We ran r2SCAN on Rb2Co2PtTe6 [No. 162] and found that its net moment is 0.00 μB/atom. When BaCaInSbO6 [No. 4] (wavelength: 266, thickness: 1200, diameter: 40, bias: 3, gap: HSE06, bands: semilocal) is calculated with AMSET (on r2SCAN's bands), the mobility of electrons in the photodiode is 66.3 cm²/(V s) and the mobility of holes in the photodiode is 2.7 cm²/(V s).